DFT results

When randomly distributed Ta vacancies in TaN [Fm-3m] (24% of Ta sites, equivalent to 12.0 per 100 total lattice sites) is calculated with DFT-PBEsol (remark: the perfect host distorts too), the typical distance from Ta to the nearest Ta is 2.91 Å, the typical distance from Ta to the nearest N is 2.04 Å and the typical distance from N to the nearest N is 2.91 Å.